Computed values

Compound & Space group & System & Functional & Remark & Result \\
\hline
TiSi & Pnma & F trapped at a vacancy of Ti, F next to 3 Ti and 3 Si, including the vacancy's formation, F taken from F2 gas, removed Ti referred to the pure element & r2SCAN+rVV10 on rescaled r2SCAN geometries & not checked against measurements & dissolution energy neglecting zero-point vibrations 1.42 eV; solution energy including r2SCAN zero-point energy 1.43 eV \\
first transition state in the aqueous cleavage of the Si-H bond of Si(OSiH3)3-H (a cluster model of silicon's native oxide) by OH⁻ with N(CH3)4⁺ & - & 3 further explicit waters, etchant at 1 mol/L, its parts already together, associative path; at this point: Si-O forms & ωB97M-V/SMD//B3LYP-D4 & - & WBI of the Si–H bond to the leaving group 0.84; IAO-derived charge of the silicon center 1.65 e; IAO-derived partial atomic charge on the H being displaced -0.20 e; bond order (Wiberg) of the nascent Si–O bond 0.13 \\
OH-covered wurtzite CoO(0001) (5.7 bridging OH/nm²) as a model for the native oxide on Co & - & reaction C5H7O2* + H2O → Hacac + OH* at a full inhibitor layer of acetylacetone (enol) (bound by Hacac + OH* → C5H7O2* + H2O; 2.8 per nm²), 1.40 nm² periodic slab, gas held at 10 Pa & transition-state theory on HSE06-D3(BJ)//r2SCAN+rVV10 & r2SCAN+rVV10 missed its lab check on layers' densities and losses; a higher saddle may lie on the way; a lower path may exist; includes a rearrangement of the surface; the saddle may be that of another motion & Arrhenius activation energy for reaction from the adsorbed state (250 °C) 1.63 eV; common logarithm of the forward reaction rate coefficient (per second, from the adsorbed state) at 250 °C -2.0 \\
clean Si(001)-2×1, calculated in a cell of four dimers & - & neutral Ge atom on Si's site, 1.18 nm² cell & HSE06-D3(BJ)//r2SCAN+rVV10 & its k-points omit Γ, so the gap may be too wide & calculated gap of the thin slab with its surface states (with Ge in the third atomic layer (between the dimer rows)) 0.83 eV; highest occupied level of the slab (with Ge in the third atomic layer (between the dimer rows), relative to vacuum) -5.49 eV; lowest unoccupied level of the slab (with Ge in the third atomic layer (between the dimer rows), relative to vacuum) -4.66 eV; calculated gap of the thin slab with its surface states (with Ge in the third atomic layer (under a dimer row)) 0.81 eV; highest occupied level of the slab (with Ge in the third atomic layer (under a dimer row), relative to vacuum) -5.47 eV; lowest unoccupied level of the slab (with Ge in the third atomic layer (under a dimer row), relative to vacuum) -4.66 eV \\
quartz (silicon dioxide) & P3$_{2}$21 & interstitial H, each chemical potential set to the energy per atom of the pure element & rev-vdW-DF2 with HSE06 band edges & not checked against measurements & defect formation energy with E$_{F}$ halfway between the VBM and CBM 0.91 eV; most stable charge state with the Fermi level at midgap 1 e \\
Si2Cl6 adsorbed on Ni/Si-terminated NiSi(010) (axes b < a < c) & - & - & optB88-vdW//rev-vdW-DF2 & the same calculation in rev-vdW-DF2 missed its lab check on binding energies & adsorption free energy in the harmonic approximation at 200 °C and 10 Pa 0.60 eV; adsorption free energy in the harmonic approximation at 300 °C and 10 Pa 0.86 eV; adsorption free energy in the harmonic approximation at 400 °C and 10 Pa 1.12 eV \\
the reaction RuH2(PF3)4(g) + 1/8 chd(g) → Ru(s) + 4 PF3(g) + 3/4 CH4(g) & - & chd: 1,3-cyclohexadiene & ωB97M-V with measured sublimation enthalpies & this method missed its lab check & heat of reaction at 298 K (ΔH) 1.15 eV \\
electron-induced dipolar dissociation of gaseous GeOF$_{2}$ into F⁻ and GeOF⁺ & - & - & ωB97M-V//ωB97X-D3(BJ) & not checked against measurements & thermodynamic energy threshold E$_{thr}$ at 0 K 11.45 eV \\
free pair of neutral hydrogen and niobium atoms & - & lowest state identified, spin-unrestricted SCF & scalar-relativistic r2SCAN & - & net number of unpaired electrons at 1.2 Å 4; net number of unpaired electrons at 1.3 Å 4; net number of unpaired electrons at 1.4 Å 4 \\
aqueous conversion of [Co(NO3)(OH)(H2O)4] (octahedral, quartet, ligand bound by 1 O) to [Co(NO3)(OH)(H2O)2] (trigonal bipyramidal, quartet, ligand bound by 2 O) & - & balanced by liquid water; ligand, in any protonation state: nitrate & r2SCAN-D4/SMD//B3LYP-D4 with no outer waters & not checked against measurements & standard Gibbs energy change (ΔG°, 25 °C) -3.2 kJ mol⁻¹ \\
gas-phase ion-pair formation e⁻ + ZnEtBr → ZnBr⁻ + C2H5⁺ + e⁻ & - & - & r2SCAN-D4//ωB97X-D3(BJ) & not checked against measurements & thermodynamic energy threshold E$_{thr}$ at 0 K 8.84 eV \\
gaseous LaI2 & - & - & PBE0-D3(BJ) & - & La-I bond length (central atom to ligand) 2.928 Å; q(La) of the central atom, IAO 0.60 e; central-atom La charge from Bader charge analysis 1.30 e \\
glassy InGaZnO$_{4}$ & - & In atom (neighbours O at 2.12, 2.17, 2.21, 2.32 and 2.35 Å; H at 1.87 Å; nearest metal Zn at 3.04 Å; 1.87 Å from the defect) at an O vacancy holding one H (charge 0; as H on metal; the missing O was bonded to 1 In, 1 Ga and 1 Zn; nearest metals In at 1.9 Å, Zn at 2.0 Å, Ga at 2.3 Å, In at 2.8 Å and In at 3.5 Å) & HSE06 on r2SCAN geometries & not checked against measurements; a learned potential made the glass; it may ionize in a larger cell; this method's Ga and In couplings were 30 to 70% too small in two measured radicals; the isotropic part lacks core polarization; this form is never the stable one in HSE06 & ¹¹⁵In hyperfine tensor average (A$_{xx}$ + A$_{yy}$ + A$_{zz}$)/3 729 MHz; smallest-magnitude eigenvalue of the In-115 hyperfine matrix 702 MHz; principal value of A(¹¹⁵In) with the second-largest magnitude 703 MHz; ¹¹⁵In A-tensor principal value (largest by absolute value) 783 MHz \\
initially bare TiN(100), then modified (N replaced by 2 O: 8.4 per nm²) & - & recoil ejection of O from the surface, 0.71 nm² slab at 0 K, outermost O launched along the outward normal, 2 bonds to substrate Ti & PBEsol on r2SCAN geometries & not checked against measurements & energy to remove a neutral O atom to infinity without relaxation 9.69 eV \\
TiN(111)/o-Hf$_{0.5}$Zr$_{0.5}$O$_{2}$/TiN(111) heterostructure with extra O at an areal density of 5.6 nm⁻² & - & N atom (bonded to 5 Ti at 2.00 to 2.15 Å; 2.1 Å from the defect's centre; 1.1 Å into the electrode from the electrode's outer plane that the polarization points towards) (the lower in binding energy of 2 such) at a Ti vacancy (in the electrode's outer plane that the polarization points towards) in a stack & r2SCAN ΔSCF & atoms' shifts narrowly missed their lab check; one small model of the interface; the oxide has a head-to-head domain wall & N 1s binding energy relative to the Fermi level, calibrated to one measured line 396.92 eV; ΔE$_{B}$(N 1s) relative to the electrode-interior average without the defect -0.05 eV \\
tetraboron carbide & Cm & interstitial Fe & DD-RSH-CAM & a lower state may be missing; less sure for a partly filled d or f shell; this method missed its lab check & (2+/+) level relative to the valence band maximum 1.17 eV; (2+/+) level's depth below the conduction band minimum 2.85 eV; (+/0) level relative to the valence band maximum 2.64 eV; (+/0) level's depth below the conduction band minimum 1.38 eV; (0/-) level relative to the valence band maximum 3.53 eV; (0/-) level's depth below the conduction band minimum 0.49 eV \\
AlF2 adsorbed on Al/Co-terminated CoAl(110) & - & - & r2SCAN+rVV10//rev-vdW-DF2 & the same calculation in rev-vdW-DF2 missed its lab check; the slab's lower magnetic state isn't used & formation energy, ΔE$_{form}$, using solid Al, HF gas and H$_{2}$ gas as references -4.35 eV \\
TiO$_{2}$ in the rutile structure with Al on 2 of the Ti sites and 1 O site left vacant in 8 formula units & - & coherent (001) epitaxy on RuO$_{2}$, most stable of the configurations tested, Cm, axes in the ideal rutile setting with a ≤ b & r2SCAN+rVV10 & this method missed its lab check; r2SCAN+rVV10 missed a lab check of how strain shifts anatase's soft mode; undoped rutile TiO2 comes out much too soft & soft-mode frequency along the a axis 277 cm-1; frequency of the b-polarised soft phonon 277 cm-1; soft-mode wavenumber along c 124 cm-1; soft-mode fraction of the ionic dielectric constant along a 0.13; Δε$_{soft}$/ε$_{ion}$ along b 0.13; soft-mode fraction of the ionic dielectric constant along c 0.11 \\
nickel & Fm$\bar{3}$m & solute element Cd at the (111)-oriented free surface, non-reconstructed (557) slab, (100)-type close-packed steps, terraces 12.0 Å across, Cd_ad in a terrace fcc site, line density 1/(7.3 Å) parallel to the step & DFT-PBEsol & - & Cd magnetic moment 0.0 μB \\
amorphous oxide with a metal composition of In:Ga:Zn = 10:1:1 & - & In atom (bonded to 5 O; 3.70 Å from the defect) at interstitial H (charge -1; as a hydroxyl; nearest metals Ga at 2.4 Å, In at 2.8 Å, In at 3.0 Å, In at 3.1 Å and In at 3.1 Å) & HSE06 on r2SCAN geometries & such values missed their lab check, which had only other elements; a learned potential made the glass; metals trap two of the electrons, and in HSE06 such forms are almost never as stable as charge +1; includes a lasting rearrangement of the glass & ¹¹⁵In NMR quadrupolar coupling parameter C_Q -170 MHz \\
atomic Cl overlayer on the Al-Ni co-terminated (110) face of NiAl & - & periodic surface cell of 0.94 square nanometres & r2SCAN+rVV10//rev-vdW-DF2 & not checked against measurements; lies above a mixture of thinner and denser layers in rev-vdW-DF2 & average formation energy per adsorbed species at 3.2 per square nanometre, relative to Cl$_{2}$ in the gas phase -2.17 eV; average formation energy per adsorbed species at 4.3 per square nanometre, relative to Cl$_{2}$ in the gas phase -2.18 eV; average formation energy per adsorbed species at 5.3 per square nanometre, relative to Cl$_{2}$ in the gas phase -2.20 eV; average formation energy per adsorbed species at 7.5 per square nanometre, relative to Cl$_{2}$ in the gas phase -2.22 eV \\
glassy In$_{2}$O$_{3}$ & - & O atom (bonded to 3 In; 3.51 Å from the defect) at interstitial H (charge -1; as H on metal; nearest metals In at 1.8 Å, In at 2.2 Å, In at 2.8 Å, In at 3.4 Å and In at 3.5 Å) & HSE06 on r2SCAN geometries & such values missed their lab check; a learned potential made the glass; usually not the lowest form at this charge & C_Q(¹⁷O) 5.53 MHz \\
a-In-Ga-Zn-O (In:Ga:Zn = 4:2:3) containing an H_i defect & - & O-In1Zn2 sites, averaged & DFT-r2SCAN & a learned potential made the glass; not checked against measurements & ΔE relative to the O-site average, q = +1 -0.50 eV \\
reaction SiClBr$_{3}$(g) → SiClBr$_{2}$(g) + Br(g) & - & - & ωB97M-V//ωB97X-D3(BJ) & not checked against measurements & bond dissociation energy (BDE) at 0 K 3.80 eV \\
AlB2-type magnesium diboride & P6/mmm & single-crystalline, (0001) top surface, in-plane current with I ⟂ [11$\bar{2}$0], specularity parameter p = 0 at all surfaces & r2SCAN + a Boltzmann size-effect model & not checked against measurements; its bulk resistivity comes from a calculation that missed its lab check & film resistivity ρ at t = 5 nm, T = 295 K 14.9 μΩ·cm; film resistivity ρ at t = 10 nm, T = 295 K 11.4 μΩ·cm; film resistivity ρ at t = 20 nm, T = 295 K 9.10 μΩ·cm \\
TiN(001)/a-HfO$_{2}$/TiN(001) (+5.2 O/nm²) & - & interstitial O (2.3 Å into the electrode from the electrode's outer plane; nearest its centre are O at 0.0 Å, Ti at 2.1 Å and Ti at 2.2 Å) in a stack & PBEsol on r2SCAN geometries & atoms' shifts narrowly missed their lab check; one small model of the interface; the stack has a lower, rebuilt form; includes a wider rearrangement of the stack & mean initial-state N 1s core-level shift (CLS) in binding energy due to the defect for 3 atoms at 2.9 Å from its centre (higher in value of 2 inequivalent sets there) 0.01 eV; initial-state N 1s BE shift due to the defect for the atom with the 3rd highest of 3 distinct values 3.0 Å from its center -0.11 eV; initial-state N 1s binding-energy shift caused by the defect (mean over 3 atoms 3.0 Å from the defect's centre, the 2nd highest in value of 3 sorts there) 0.00 eV; defect-induced ΔE$_{B}$(N 1s) (initial state, one atom 3.0 Å from the defect center, highest of 3 distinct values there) 0.05 eV \\
AlN, layered hexagonal, buckling suppressed by constraint, Sc dopant on 41.7% of cation sites & - & wz (0001) in-plane lattice, ε$_{∥}$ = -2%, 1 SQS, Al$_{28}$Sc$_{20}$N$_{48}$ & r2SCAN+rVV10 & not checked against measurements & relative energy with respect to the wurtzite film 311.5 meV per formula unit \\
amorphous In-Ga-Zn oxide (In:Ga:Zn = 1:3:6) & - & O atom (bonded to 1 In, 1 Ga and 1 Zn; to 1 In, 1 Ga and 2 Zn without the defect; 2.54 Å from the defect) at an O vacancy (charge 0; the missing O was bonded to 1 Ga and 3 Zn; nearest metals Zn at 1.5 Å, Zn at 1.6 Å, Zn at 1.9 Å, Ga at 2.6 Å and Zn at 3.1 Å) & DFT-r2SCAN & not checked against measurements; a learned potential made the glass; includes a lasting rearrangement of the glass; with the core hole its sign may differ & ΔE$_{B}$(O 1s, initial state) with respect to the pristine-film O average -0.19 eV; defect-induced initial-state shift in the O 1s binding energy of the same atom -0.30 eV \\
aqueous [Sn(CH3N5)(OH)(H2O)2]⁺ & - & seesaw, singlet, ligand bound by 1 ring N, protonated at ring N; ligand, in any protonation state: 5-aminotetrazolate & B3LYP-D4/C-PCM with 12 explicit outer waters & - & mean length of the bonds between Sn and the ligand's endocyclic N 2.336 Å; ⟨r(Sn–O$_{OH}$)⟩ 2.090 Å; mean tin–oxygen distance for inner-sphere water ligands 2.539 Å; number of H-bonds donated to outer-shell waters 7; number of hydrogen bonds donated to the solute by outer-shell water molecules 3 \\
wurtzite AlN co-doped with Mg (37.5% of cation sites) and W (12.5% of cation sites) & - & zero stress, one Al$_{24}$Mg$_{18}$W$_{6}$N$_{48}$ special quasirandom structure (SQS) & DFT-HSE06 & this method missed its lab check & calculated band-gap energy (counting any defect levels) 1.09 eV \\
a free-standing (110) film of 8 cation layers cut from cubic (fluorite, Fm-3m) CeO2 & - & with 2 H2O taken up on each face per 42 Å² cell & r2SCAN+rVV10 & not checked against measurements & bulk-referenced out-of-plane strain between cation planes 1 and 2 (labeled from the surface, two-face average) -5.3 %; bulk-referenced out-of-plane strain between cation planes 2 and 3 (labeled from the surface, two-face average) 2.4 %; bulk-referenced out-of-plane strain between cation planes 3 and 4 (labeled from the surface, two-face average) -1.0 %; bulk-referenced out-of-plane strain between cation planes 4 and 5 (labeled from the surface, two-face average) 0.8 % \\
indium(III) phosphide & - & As dopant on an In site, charge state +2, free-carrier scattering neglected, defect concentration 1 × 10²⁰ cm⁻³ & PBEsol (partly with r2SCAN force constants) + T-matrix and Boltzmann transport & the same calculation in r2SCAN missed its lab check on dopants that give free carriers; the defect's scattering is probably a little low & phonon thermal conductivity at room temperature with mean free paths limited to 20 nm by boundary scattering 3.49 W/mK; phonon thermal conductivity at room temperature with mean free paths limited to 100 nm by boundary scattering 7.57 W/mK; phonon thermal conductivity at room temperature with mean free paths limited to 1000 nm by boundary scattering 16.3 W/mK \\